GGA-PBEsol run on HfO₈SnZr₂ [No. 121] finished: volume = 11.2 Å³ per atom
PET-OMAD-S (machine-learned potential) run on C₅NbTa₂W₂ [No. 12], uniaxial [001] strain of -0.75% finished: volume = 10.7 Å³ per atom
MACE-MPA-0 (machine-learned potential) run on ordered Si₀.₅Ge₂.₅N₄ [No. 166] finished: volume = 9.9 Å³ per atom
GGA-PBEsol run on O₈Si₂SnTi [No. 119] finished: volume = 10.2 Å³ per atom
MACE-MPA-0 (machine-learned potential) run on ordered InAl₀.₅Ga₀.₅O₃ [No. 146], 6 GPa finished: volume = 10.6 Å³ per atom
TPSS run on ordered Hg₀.₅Zn₀.₅Se [No. 156] finished: volume = 26.7 Å³ per atom
GGA-PBEsol run on Al₃AsP₂ [No. 8] finished: volume = 21.2 Å³ per atom
AM05 run on ordered Ta₀.₅Nb₀.₅N [No. 44], uniaxial [001] strain of +3% finished: volume = 10.9 Å³ per atom
GGA-PBE run on ordered CoNiGe₀.₅Si₁.₅ [No. 6], -3% isotropic strain within the (001) plane finished: volume = 12.0 Å³ per atom
SevenNet-l3i5+D3(BJ) (machine-learned potential) run on ordered Sn₀.₇₅Ge₀.₂₅O₂ [No. 71], +1% isotropic strain within the (100) plane finished: volume = 11.9 Å³ per atom
GGA-PBE run on ordered Ga₀.₅Al₀.₅Sb [No. 115] finished: volume = 30.1 Å³ per atom
PBE+D3 run on InAlAsSb [Pm], +2.25% uniaxial strain along [100] finished: volume = 29.6 Å³ per atom